{"compound": "vitreous As₂Se₃", "system": "reaction As-As + HF → As-F + H-As of one molecule with one As-As bond, bond length 2.51 Å at one typical site, As under attack bonded to 2 Se and 1 As, leaving As to 2 Se and 1 As, inclined 94° and 101° to the bond", "method": "r2SCAN+rVV10", "remark": "a learned potential made the glass", "ZPE(pre-reaction complex) − ZPE(free molecule) − ZPE(empty glass) [eV]": 0.05, "zero-point energy correction to the reaction energy (relative to the free gas and the empty glass) [eV]": 0.01}
{"compound": "Si₃₂P₄O₇₄ model of phosphosilicate glass with one phosphorus atom per eight silicon atoms", "system": "reaction Si-O + H2S → Si-SH + H-O of one molecule with one Si-O bond, breaking one 1.62 Å bond, chosen for its low saddle-point energy, between an attacked Si with 4 O ligands and a leaving O linking 2 Si at an angle of 132°", "method": "r2SCAN+rVV10", "remark": "the glass is a bond-switching model", "ZPE(pre-reaction complex) − ZPE(free molecule) − ZPE(empty glass) [eV]": 0.09, "change in zero-point energy from the isolated gas molecule and empty glass to the transition state [eV]": 0.00, "zero-point energy correction to the reaction energy (relative to the free gas and the empty glass) [eV]": 0.14}
{"compound": "vitreous ZrSiO₄", "system": "reaction Si-O + NH3 → Si-NH2 + H-O of one molecule with one Si-O bond, for a representative 1.68 Å bond between the Si under attack (bound to 4 O) and the leaving-group O (bound to 2 Si and 1 Zr, at 87° and 123° to the bond)", "method": "r2SCAN+rVV10", "remark": "a learned potential made the glass; other bonds change too", "ZPE(pre-reaction complex) − ZPE(free molecule) − ZPE(empty glass) [eV]": 0.17, "zero-point energy correction to the reaction energy (relative to the free gas and the empty glass) [eV]": 0.11}
{"compound": "hydrogenated amorphous carbon (a-C:H) with 36% H (modelled as C96H54)", "system": "reaction C=C + HBr → C(Br)-CH of one molecule with one C=C bond, at one 1.34 Å bond picked as typical, with the attacked C bonded to 1 H and 2 C, and the double bond's other C to 3 C at angles of 114° and 123° to the bond", "method": "r2SCAN+rVV10", "remark": "the glass is a bond-switching model; other bonds change too; the molecule is no longer intact at the start", "ZPE(pre-reaction complex) − ZPE(free molecule) − ZPE(empty glass) [eV]": 0.17}
{"compound": "vitreous Zn₂SiO₄", "system": "reaction Zn-O + HF → Zn-F + H-O of one molecule with one Zn-O bond, for one 1.95 Å bond chosen as representative, with 4 O around the Zn under attack and 1 Si plus 2 Zn around the leaving O, at 109° and 135° to the bond", "method": "r2SCAN+rVV10", "remark": "a learned potential made the glass", "ZPE(pre-reaction complex) − ZPE(free molecule) − ZPE(empty glass) [eV]": 0.06}